Within GGA-PBEsol, rhombohedral FeMnSSe (space group R3m) (biaxial ε∥ = +1.2%, (10-10) plane) is found to have a lattice constant a of 3.464 Å, a lattice constant c of 16.62 Å, a density of 6.326 g/cm³, a mean distance to the nearest neighbour of 2.337 Å, a shortest distance from Mn to its first shell of neighbours of 2.401 Å and a longest distance from Mn to its first shell of neighbours of 2.611 Å.
Within GGA-PBEsol, monoclinic ordered In0.5Ga0.5P0.25As0.75 (space group Pm) is found to have a lattice constant a of 6.759 Å, a lattice constant b of 4.085 Å, a lattice constant c of 7.119 Å, a density of 5.278 g/cm³, a mean distance to the nearest neighbour of 2.466 Å and a β of the conventional cell of 90.09 °.
Within PBE+U, orthorhombic CuCrNbO4 (space group C2221) is found to have a lattice constant a of 7.732 Å, a lattice constant b of 9.216 Å and a lattice constant c of 12.57 Å.
Within r²SCAN, PbPd2O3 (space group Cmmm) (at 4 GPa) is found to have a lattice constant a of 4.057 Å, a lattice constant b of 12.31 Å, a lattice constant c of 3.381 Å, a density of 9.206 g/cm³, a mean distance to the nearest neighbour of 2.123 Å and a shortest distance from Pb to its first shell of neighbours of 2.641 Å.
Within r²SCAN, tetragonal Cs3CuF5 (space group P4/mbm) (+3% [110] uniaxial strain) is found to have a lattice constant a of 7.915 Å, a lattice constant c of 6.537 Å, a density of 4.521 g/cm³, a mean distance to the nearest neighbour of 2.372 Å, a shortest distance from Cs to its first shell of neighbours of 2.873 Å and a longest distance from Cs to its first shell of neighbours of 3.431 Å.
Within rev-vdW-DF2, monoclinic ordered GeS0.5Se0.25Te0.25 (space group Pm) (biaxial ε∥ = -2%, (001) plane) is found to have a lattice constant a of 4.379 Å, a lattice constant b of 3.788 Å, a lattice constant c of 10.99 Å, a density of 5.112 g/cm³, a mean distance to the nearest neighbour of 2.529 Å and a shortest distance from Ge to its first shell of neighbours of 2.438 Å.
Within r²SCAN, hexagonal HfZrWC (space group P-6m2) (-1% [0001] uniaxial strain) is found to have a lattice constant a of 3.134 Å, a lattice constant c of 15.31 Å, a density of 11.87 g/cm³, a mean distance to the nearest neighbour of 2.411 Å, a shortest distance from Zr to its first shell of neighbours of 3.073 Å and a longest distance from Zr to its first shell of neighbours of 3.238 Å.
rhombohedral ordered AlP0.5Sb0.5 (space group R3m) (-3% [0001] uniaxial strain) was studied in GGA-PBE, where its lattice constant a equals 4.168 Å, its lattice constant c equals 19.79 Å, its density equals 3.458 g/cm³, its mean distance to the nearest neighbour equals 2.450 Å, its shortest distance from Sb to its first shell of neighbours equals 2.598 Å and its longest distance from Sb to its first shell of neighbours equals 2.636 Å.
Within GGA-PBEsol, a 2D sheet of ordered Cd0.5Zn0.5Cl2 is found to have a lattice constant a of 3.653 Å, a lattice constant b of 6.386 Å, a mean distance to the nearest neighbour of 2.485 Å and a height between the outermost atoms of 2.833 Å.
cubic V4Cu2C (space group Fd-3m) was studied in GGA-PBE, where its lattice constant a equals 11.02 Å.
Within GGA-PBEsol, orthorhombic Sc3RuIr2P3 (space group Amm2) (biaxial ε∥ = +1%, (010) plane) is found to have a lattice constant a of 3.833 Å, a lattice constant b of 10.92 Å, a lattice constant c of 6.418 Å, a density of 8.817 g/cm³, a mean distance to the nearest neighbour of 2.509 Å and a shortest distance from P to its first shell of neighbours of 2.433 Å.
orthorhombic WMo6 (space group Fmmm) (biaxial ε∥ = -2%, (010) plane) was studied in GGA-PBEsol, where its lattice constant a equals 3.070 Å, its lattice constant b equals 4.512 Å, its lattice constant c equals 30.44 Å, its density equals 11.97 g/cm³, its mean distance to the nearest neighbour equals 2.658 Å and its shortest distance from W to its first shell of neighbours equals 2.672 Å.
trigonal ordered In0.25Al0.75N (space group P3m1) was studied in GGA-PBEsol, where its lattice constant a equals 3.207 Å, its lattice constant c equals 20.92 Å, its density equals 4.487 g/cm³ and its mean distance to the nearest neighbour equals 1.914 Å.
Within GGA-PBE, monoclinic Ga5AlAsSb5 (space group Cm) is found to have a lattice constant a of 16.13 Å, a lattice constant b of 4.334 Å, a lattice constant c of 10.35 Å, a density of 5.055 g/cm³, a mean distance to the nearest neighbour of 2.629 Å and a β of the conventional cell of 105.9 °.
rhombohedral Li2NbBiSe6 (space group R-3) (at 6 GPa) was studied in GGA-PBEsol, where its lattice constant a equals 6.079 Å, its lattice constant c equals 18.68 Å, its density equals 6.579 g/cm³, its mean distance to the nearest neighbour equals 2.561 Å, its shortest distance from Nb to its first shell of neighbours equals 2.530 Å and its longest distance from Nb to its first shell of neighbours equals 2.530 Å.
Within GGA-PBEsol, Pb2SSe (space group P4/nmm) is found to have a lattice constant a of 4.248 Å, a lattice constant c of 12.00 Å, a density of 8.057 g/cm³ and a mean distance to the nearest neighbour of 2.953 Å.
trigonal CoAl2 (space group P-3m1) was studied in GGA-PBE, where its lattice constant a equals 2.785 Å, its lattice constant c equals 6.116 Å, its density equals 4.565 g/cm³ and its mean distance to the nearest neighbour equals 2.456 Å.
Within GGA-PBE, monoclinic ordered Zr1.5Ti0.5NbN3 (space group Pm) (+1% [100] uniaxial strain) is found to have a lattice constant a of 5.552 Å, a lattice constant b of 3.157 Å, a lattice constant c of 7.766 Å, a density of 7.213 g/cm³, a mean distance to the nearest neighbour of 2.201 Å and a shortest distance from N to its first shell of neighbours of 2.152 Å.
Within GGA-PBEsol, trigonal CoZn5O6 (space group P3m1) is found to have a lattice constant a of 3.223 Å, a lattice constant c of 15.70 Å, a density of 5.668 g/cm³, a mean distance to the nearest neighbour of 1.965 Å, a shortest distance from Co to its first shell of neighbours of 1.947 Å and a longest distance from Co to its first shell of neighbours of 1.958 Å.
Within GGA-PBEsol, Li2GaBC2 (space group P-6m2) is found to have a lattice constant a of 3.110 Å, a lattice constant c of 7.250 Å, a density of 3.239 g/cm³ and a mean distance to the nearest neighbour of 2.007 Å.
trigonal ordered Cd0.5Hg0.5Se (space group P3m1) was studied in GGA-PBEsol, where its lattice constant a equals 4.322 Å, its lattice constant c equals 7.048 Å, its density equals 6.859 g/cm³ and its mean distance to the nearest neighbour equals 2.642 Å.
A 2D sheet of NbSn3S8 was studied in GGA-PBE, where its lattice constant a equals 7.377 Å, its mean distance to the nearest neighbour equals 2.540 Å and its height between the outermost atoms equals 2.973 Å.
orthorhombic TiZr2O6 (space group Immm) (at 5 GPa) was studied in LDA, where its lattice constant a equals 3.495 Å, its lattice constant b equals 4.916 Å, its lattice constant c equals 10.36 Å, its density equals 6.088 g/cm³, its mean distance to the nearest neighbour equals 2.087 Å and its shortest distance from Ti to its first shell of neighbours equals 2.061 Å.
Within r²SCAN, Cu4In3Sn (space group Pmm2) (+2.4% uniaxial strain along [001]) is found to have a lattice constant a of 3.482 Å, a lattice constant b of 4.070 Å, a lattice constant c of 10.04 Å, a density of 8.369 g/cm³, a mean distance to the nearest neighbour of 2.652 Å and a shortest distance from Sn to its first shell of neighbours of 2.771 Å.
Within GGA-PBEsol, La3Y3TaNbO14 (space group P1) is found to have a lattice constant a of 6.500 Å, a lattice constant b of 6.520 Å, a lattice constant c of 7.605 Å, a density of 6.497 g/cm³, a mean distance to the nearest neighbour of 2.098 Å and a shortest distance from O to its first shell of neighbours of 1.962 Å.
Within GGA-PBEsol, a 2D sheet of TaS2 (tantalum disulphide) is found to have a lattice constant a of 3.327 Å, a mean distance to the nearest neighbour of 2.457 Å, a height between the outermost atoms of 3.066 Å, a shortest distance from S to its first shell of neighbours of 2.457 Å and a longest distance from S to its first shell of neighbours of 2.457 Å.
tetragonal barium iron arsenide was studied in GGA-PBE (remark: doubtful), where its lattice constant a equals 3.973 Å, its lattice constant c equals 12.65 Å, its density equals 6.636 g/cm³ and its mean distance to the nearest neighbour equals 2.547 Å. As measured, BaFe2As2 (I4/mmm) has a = 3.963 Å.
Lu2F3Cl3 (space group P-6m2) was studied in GGA-PBEsol, where its lattice constant a equals 4.341 Å, its lattice constant c equals 7.698 Å and its density equals 6.786 g/cm³.
Within rVV10, hexagonal BN (boron nitride) (space group P63/mmc) (biaxial ε∥ = +0.5%, (0001) plane) is found to have a lattice constant a of 2.528 Å, a density of 2.223 g/cm³, a mean distance to the nearest neighbour of 1.460 Å, a shortest distance from B to its first shell of neighbours of 1.460 Å, a longest distance from B to its first shell of neighbours of 1.460 Å and a strain normal to the (0001) plane of 0.086 %. In experiments on unstrained BN (h-BN, P63/mmc), the density is 2.27 g/cm³. In experiments on unstrained BN (hexagonal (h-BN), P63/mmc), a = 2.504, c = 6.666 Å.
trigonal GaAlNAs (space group P3m1) (biaxial ε∥ = -2%, (0001) plane) was studied in GGA-PBE, where its lattice constant a equals 3.537 Å, its lattice constant c equals 18.21 Å, its density equals 4.688 g/cm³, its mean distance to the nearest neighbour equals 2.093 Å, its shortest distance from As to its first shell of neighbours equals 2.341 Å and its longest distance from As to its first shell of neighbours equals 2.514 Å.
Within GGA-PBE, orthorhombic KSn3P3 (space group Pnma) (-1.2% [010] uniaxial strain) is found to have a lattice constant a of 10.45 Å, a lattice constant b of 3.958 Å, a lattice constant c of 19.91 Å, a density of 3.938 g/cm³, a mean distance to the nearest neighbour of 2.677 Å and a shortest distance from K to its first shell of neighbours of 3.323 Å.
orthorhombic YTiCo11 (space group Imm2) was studied in GGA-PBE, where its lattice constant a equals 4.670 Å, its lattice constant b equals 8.336 Å and its lattice constant c equals 8.317 Å.